{"compound": "an isolated pair of neutral Sc and Sn atoms", "system": "lowest electronic state found, relative to the separate atoms", "method": "scalar-relativistic LDA", "remark": "not checked against measurements", "interaction energy (0.25 Å apart) [eV]": 10742.1, "interaction energy (0.3 Å apart) [eV]": 7010.3, "interaction energy (0.35 Å apart) [eV]": 4721.0, "interaction energy (0.4 Å apart) [eV]": 3308.9, "interaction energy (0.45 Å apart) [eV]": 2396.1, "interaction energy (0.5 Å apart) [eV]": 1786.7}
{"compound": "wurtzite AlN with 45.8% Sc on the cation sublattice", "system": "0 GPa, Al26Sc22N48 quasirandom supercell, single configuration, one polar domain", "method": "r2SCAN+rVV10", "piezoelectric constant e31 [C/m²]": -0.85, "piezoelectric constant e15 [C/m²]": -0.17, "piezoelectric constant e31,f of a clamped film [C/m²]": -4.21}
{"compound": "HfHNCl* → HfNCl* + H* on Hf/N-terminated HfN(100)", "method": "harmonic transition-state theory on r2SCAN+rVV10//rev-vdW-DF2", "remark": "the same calculation in rev-vdW-DF2 missed its lab check on barriers; the program warned about an electronic state", "log10 of the forward rate constant in s⁻¹ (200 °C)": 2.4, "log10 of the forward rate constant in s⁻¹ (300 °C)": 4.4, "log10 of the forward rate constant in s⁻¹ (400 °C)": 5.8, "log10 of the backward rate constant in s⁻¹ (300 °C, per site at unit coverages)": 8.5}
{"compound": "(101) face of alpha-cristobalite SiO2 carrying 4.9 hydroxyls per square nanometre as single silanols", "system": "C atom (in C7H12HfNS; bonded to 3 H and N; one of 2 alike) of the adsorbed product of the step O-Hf(C5H5)(NMe2)2* + H2S → O-Hf(C5H5)(NMe2)(SH)* + HNMe2 (earlier: HfCp(NMe2)3 binds at O-H and loses NMe2 as HNMe2), adsorbate coverage of 0.61 per nm²", "method": "HSE06 ΔSCF on r2SCAN+rVV10 geometries", "remark": "its lab check passed, but had no case like this; the product may have lower forms", "core-level C 1s binding energy (from the vacuum level of the adsorbate-free surface, calibrated to one measured line) [eV]": 291.05}
{"compound": "amorphous Si3N4 with surface densities of 4.3 NH2 and 4.3 NH per nm²", "system": "reaction N-H* + MoCl5 → N-MoCl4* + HCl at a full inhibitor layer of octylphosphonic acid (bound by OctPO3H2 + NH2* → PC8H18O3* + NH3; 4.3 per nm²), 1.16 nm² surface unit cell, gas-phase pressure of 10 Pa", "method": "transition-state theory on rev-vdW-DF2//r2SCAN+rVV10", "remark": "not checked against measurements; from a constrained structure, not a true saddle; its edge-sharing tetrahedra may be unusually reactive; one patch of a glass that a learned potential made; other bonds change too; the final products' energy is unknown; the slab has a lower form; with estimated vibrations", "log10 of the net rate per site in s⁻¹, ignoring competing reactions (250 °C)": -46.5, "log10 of the net rate per site in s⁻¹, ignoring competing reactions (400 °C)": -36.6, "log10 of the net rate per site in s⁻¹, ignoring competing reactions (550 °C)": -30.3}
{"compound": "Σ3 (112)[1-10] symmetric tilt CSL boundary in CsCl-type NiAl with Al substituted by Ti", "system": "substitutional at an Al site 1.3 Å from the GB plane, one solute per 0.80 nm²", "method": "r²SCAN", "remark": "not checked against measurements", "segregation energy from a substitutional site in bulk NiAl (negative if bound) [eV]": -0.01}
{"compound": "anatase TiO2", "system": "vacancy–vacancy complex (v_{O}–v_{Ti}), charge state -2", "method": "r²SCAN", "remark": "HSE06 may give another structure", "Bader charge of Ti (mean over 2 atoms 3.8 Å from the defect's centre) [e]": 2.29, "Bader charge of Ti (one atom 4.7 Å from the defect's centre) [e]": 2.29}
{"compound": "diamond cubic Si", "space_group": "Fd-3m", "system": "Au on Si's site next to interstitial H, charge 0, spin 1, about Cs symmetry, nucleus: Au with 1 H at 1.71 Å and 4 Si at 2.36 to 2.55 Å, part of the defect and with the most spin", "method": "r2SCAN on HSE06 geometries", "remark": "transition-metal guests' couplings missed their lab check; the ground state is unsure; the orbital term is left out, and may be large", "isotropic ¹⁹⁷Au hyperfine coupling a [MHz]": -34.4, "axial ¹⁹⁷Au hyperfine coupling b (A∥ = a + 2b) [MHz]": -8.46}
{"compound": "two-atom system of uncharged Kr and Te in free space", "system": "most stable electronic state found, E = 0 for the dissociated atoms", "method": "scalar-relativistic LDA", "remark": "not checked against measurements", "interaction energy (3.5 Å apart) [eV]": -0.089, "interaction energy (3.75 Å apart) [eV]": -0.078}
{"compound": "single K atom on free-standing graphene with an N-doped divacancy (4 rim C atoms replaced by N)", "system": "as adsorbed", "method": "r2SCAN+rVV10", "Bader charge of K [e]": 0.87, "shortest K-N distance [Å]": 2.62}
{"compound": "monoclinic P21/c ZrO2", "system": "film constrained in plane to the (001) net of the polar phase, biaxially strained by +3%, in its own energetically favored orientation", "method": "r2SCAN+rVV10", "remark": "not checked against measurements", "mean static permittivity (at fixed strain)": 20.0, "static permittivity normal to the film (at fixed strain, with its long axis in the film's plane and its twofold axis in the film's plane)": 22.2, "mean optical permittivity": 4.86, "lowest principal static permittivity (at fixed strain)": 16.9, "middle principal static permittivity (at fixed strain)": 21.0, "highest principal static permittivity (at fixed strain)": 22.2}
{"compound": "pristine C54 TiSi2(001)", "system": "C atom (in C4F3; bonded to F and C, and to Si of the surface) of reacted hexafluorobutadiene (split into C4F3 (on Si and Ti) and 3 × F (on Ti)), adsorbate coverage of 0.64 per nm²", "method": "PBEsol ΔSCF on r2SCAN+rVV10 geometries", "remark": "its lab check passed, but had no case like this; the thin slab distorts; the surface is metastable, as it has a lower form; other products may be lower", "core-level C 1s binding energy (from the Fermi level, calibrated to one measured line) [eV]": 285.26}
{"compound": "hydroxylated rutile-SnO2(110) carrying 4.7 terminal OH nm⁻² and 4.7 bridging OH nm⁻²", "system": "reaction O-H* + In(NMe2)3 → O-In(NMe2)2* + HNMe2 (first ligand exchange), in-plane supercell area 1.29 nm²", "method": "RPBE//r2SCAN+rVV10", "remark": "not checked against measurements; sensitive to the slab's thickness", "reaction energy (from the separated reactants to the separated products) [eV]": -0.25, "reaction energy (from the separated reactants to the adsorbed products, before desorption) [eV]": -0.98, "desorption energy of the gaseous product [eV]": 0.73}
{"compound": "CuAu-I Ga0.5Al0.5As", "system": "P atom occupying a Ga lattice site, atomically ordered alloy", "method": "r²SCAN", "distance from the P atom to its nearest neighbour, As (charge 0) [Å]": 2.35, "displacement of the P atom from the lattice site (charge 0) [Å]": 1.36, "distance from the P atom to its nearest neighbour, As (charge -1) [Å]": 2.38, "displacement of the P atom from the lattice site (charge -1) [Å]": 1.16}
{"compound": "zinc-blende GaAs", "space_group": "F-43m", "system": "Ti atom occupying a Ga lattice site, charge state +1", "method": "HSE", "remark": "from a small supercell, whose images affect the defect strongly", "on-site force constant of Ti (in any direction) [eV/Å²]": 12.3}
{"compound": "cubic diamond (C)", "system": "N at a substitutional site, charge -1, atom: C with 3 C at 1.45 to 1.46 Å, 2.2 Å from the defect", "method": "r2SCAN ΔSCF", "remark": "such values missed their lab check", "core-level C 1s binding-energy shift (relative to the perfect crystal) [eV]": -4.91, "initial-state part of the C 1s shift (relative to the perfect crystal) [eV]": -4.47, "final-state (screening) part of the C 1s shift (relative to the perfect crystal) [eV]": -0.44}
{"compound": "Sc atom dissolved interstitially in amorphous SiO2", "system": "total charge +1, sample mean over the set of cells", "method": "DD-PBE0 on r2SCAN geometries", "remark": "the same calculation in r2SCAN missed its lab check; a learned potential made the glass; an electronic state is unsure; a lower path may be missing", "barrier to migrate 10 Å from its lowest site [eV]": 3.40}
{"compound": "Mo2N", "space_group": "I41/amd", "system": "Ni atom occupying a Mo lattice site", "method": "PBEsol on r2SCAN geometries", "remark": "not checked against measurements; the host's order may not be its lowest; the perfect host can distort, which makes this less sure; may not be converged with the cell's size", "solution energy (against bulk Ni and bulk Mo) [eV]": 0.43}
{"compound": "a-InGaO (In:Ga = 3:1)", "system": "Ga atom (neighbours O at 1.81, 1.82, 1.85 and 1.91 Å; nearest metal In at 3.05 Å; 3.91 Å from the defect) at interstitial H (charge +1; as a hydroxyl; nearest metals In at 2.8 Å, Ga at 2.9 Å, In at 2.9 Å, In at 3.1 Å and In at 3.1 Å)", "method": "LAK on r2SCAN geometries", "remark": "such values missed their lab check; a learned potential made the glass; includes a lasting rearrangement of the glass", "quadrupole coupling C_Q of ⁷¹Ga [MHz]": 20.4, "field-gradient asymmetry η": 0.50}
{"compound": "bare, unpassivated (10-10) AlN", "system": "C atom (in C3H7O; bonded to 3 H and C; C-C 1.54 Å) of reacted iPrOH (split into C3H7O (on Al) and H (on N)), adsorbate coverage of 1.08 per nm²", "method": "r2SCAN on r2SCAN+rVV10 geometries", "remark": "other products may be lower", "Bader charge of C (ground state) [e]": -0.08, "Bader charge of C (with the core hole, counting its charge) [e]": -1.16, "adsorbate's gain of Bader electrons with the core hole (which overstates the charge transfer)": 0.15}
{"compound": "ScSi", "space_group": "Cmcm", "system": "stoichiometric composition", "method": "r2SCAN + transition-state theory with r2SCAN vibrations", "remark": "this method missed its lab check on diffusion in compounds; a lower path may exist", "Arrhenius activation energy at 300 °C of the net-transport (not tracer) diffusivity of whole formula units (along b) [eV]": 5.11, "log10 of the net-transport (not tracer) diffusivity of whole formula units in cm²/s at 100 °C (along b)": -67.9, "log10 of the net-transport (not tracer) diffusivity of whole formula units in cm²/s at 300 °C (along b)": -43.7, "log10 of the net-transport (not tracer) diffusivity of whole formula units in cm²/s at 400 °C (along b)": -37.0, "prefactor of the net-transport (not tracer) diffusivity of whole formula units (along b) [cm²/s]": 20, "activation volume of the net-transport (not tracer) diffusivity of whole formula units (along b) [atomic volumes]": 0.68}
{"compound": "Si3Ge (space group P-4m2) with substitutional P occupying 1.56% of the Ge sublattice (1.9×10²⁰ atoms/cm³)", "system": "periodically doped ordered alloy, neutral impurities, r2SCAN cell parameters from before doping, excluding SOC", "method": "TASK on r2SCAN geometries", "remark": "not checked against measurements", "energy of the conduction valley at 0.33 of the way from Γ to Z relative to the band edge (undoped host) [eV]": 0.254, "change on doping in the energy of the conduction valley at 0.33 of the way from Γ to Z relative to the band edge [eV]": 0.015}
{"compound": "Sr–Sr pair (neutral atoms, isolated)", "system": "lowest-energy state found, separate α and β spatial orbitals", "method": "scalar-relativistic r2SCAN", "remark": "spin-contaminated, so the true ground state's may differ", "net number of unpaired spins (3.5 Å apart)": 0.00}
{"compound": "gaseous ZnH(OH)", "system": "name: hydrido(hydroxo)zinc", "method": "ωB97X-D3(BJ)", "harmonic wavenumber (mode 1 of 6 in ascending order) [cm-1]": 473, "harmonic wavenumber (mode 2 of 6 in ascending order) [cm-1]": 489, "harmonic wavenumber (mode 3 of 6 in ascending order) [cm-1]": 668, "harmonic wavenumber (mode 4 of 6 in ascending order) [cm-1]": 715, "harmonic wavenumber (mode 5 of 6 in ascending order) [cm-1]": 2008, "harmonic wavenumber (mode 6 of 6 in ascending order) [cm-1]": 3931}
{"compound": "Ag", "space_group": "Fm-3m", "system": "Pt at a substitutional site", "method": "r²SCAN", "remark": "the same calculation in PBEsol missed its lab check", "isotropic principal value of the elastic dipole (positive if it expands the crystal) [eV]": -2.0}
{"compound": "amorphous Al2O3 film on amorphous In3GaZn2O8", "system": "model's 10 O atoms bonded to four Al in the amorphous Al2O3 in a stack", "method": "PBEsol on HSE06 geometries", "remark": "atoms' shifts narrowly missed their lab check; one small model of the interface; includes this model's interface dipole", "mean initial-state O 1s binding-energy shift (relative to the mean line inside the amorphous In3GaZn2O8) [eV]": -0.16, "lowest initial-state O 1s binding-energy shift (relative to the mean line inside the amorphous In3GaZn2O8) [eV]": -0.52, "highest initial-state O 1s binding-energy shift (relative to the mean line inside the amorphous In3GaZn2O8) [eV]": 0.56}
{"compound": "reaction N2H4* → 2 NH2* on Mo(110) precovered with 1.7 PhEt per nm²", "system": "1.75 nm² cell, PhEt: ethylbenzene", "method": "RPBE//rev-vdW-DF2", "remark": "the search may have missed a lower arrangement of the layer", "activation barrier from the adsorbed reactant [eV]": 0.24, "reverse activation barrier from the separately adsorbed products [eV]": 2.91}
{"compound": "perovskite cell of 4 SrTiO3 units with co-substitution of 1 Sr by La and 1 Ti by Al", "system": "epitaxial (001) film at a biaxial strain of 0%, most stable of the arrangements tested, P1 structure", "method": "DFT-LDA", "remark": "not checked against measurements; for one orientation of the dopants", "calculated band gap [eV]": 2.0}
{"compound": "H-covered 4H-SiC(000-1)", "system": "neutral N atom on Si's site, 0.98 nm² cell", "method": "r2SCAN+rVV10", "remark": "this method missed its lab check; includes a rearrangement of the surface; the dopant has lost some of that site's bonds", "segregation energy from the sixth atomic layer to the second atomic layer (negative if favourable) [eV]": -0.89, "segregation energy from the sixth atomic layer to the fourth atomic layer (negative if favourable) [eV]": -0.09}
{"compound": "the aqueous oxidation of the Si-Si bond of SiH2(SiH3)-SiH3 (a cluster model of silicon) by H2SO5", "system": "3 further explicit waters, etchant at 1 mol/L, its parts already together, one-step oxidation", "method": "ωB97M-V/SMD//B3LYP-D4", "remark": "this method missed its lab check; the change with temperature is unreliable", "Gibbs energy barrier at 80 °C (largest rise from the reactants or any minimum reached first) [kJ/mol]": 144.2, "log10 of the Eyring rate per bond in s⁻¹ (80 °C, 1 mol/L of preassociated etchant)": -8.5, "Gibbs energy barrier at 130 °C (largest rise from the reactants or any minimum reached first) [kJ/mol]": 152.5, "log10 of the Eyring rate per bond in s⁻¹ (130 °C, 1 mol/L of preassociated etchant)": -6.8}
{"compound": "H at the fcc Cu Σ7 (321)[-111] symmetric tilt GB", "system": "Γ = 1/0.96 atoms/nm²", "method": "RPBE", "remark": "only its sign in r2SCAN was checked against measurements", "Rice-Wang change in the work of separation per solute atom (negative if embrittling) (solute left where the cleavage finds it) [eV]": -0.51}
{"compound": "the gas-phase dissociative electron attachment e⁻ + CF3CH=CHF → CF3CHCH⁻ + F", "system": "parent molecule: (E)-1,3,3,3-tetrafluoropropene", "method": "PBE0-D3(BJ)//ωB97X-D3(BJ)", "remark": "not checked against measurements", "thermochemical threshold energy at 0 K [eV]": 3.81}